First-principles data

| Formula | System | Method | Remark | out-of-plane IR intensity per cell [km/mol] |
|---|---|---|---|---|
| α-cristobalite SiO2(101) with 4.9 single silanols per nm² | band of the antisymmetric C-H stretch of CH3 bonded to N (the higher in wavenumber of 2 such; 4 modes per cell) at the reacting site after the step O-SiMe3* + SiH(NMe2)3 → O-SiH(NMe2)2* + SiMe3(NMe2) (earlier: SiMe3(NMe2) binds at O-H and loses NMe2 as HNMe2), 1.6 nm² cell | r2SCAN+rVV10 | not checked against measurements; the product may have lower forms | 6.7 |
| otherwise H-covered Si(111) | band of the scissor of BH2 bonded to Si (one mode per cell) at the reacting site after the step BH3(g) → BH2* + H* (at two neighbouring top atoms (bare Si and bare Si)), 1.2 nm² cell | r2SCAN+rVV10 | not checked against measurements; the product may have lower forms | 9.6 |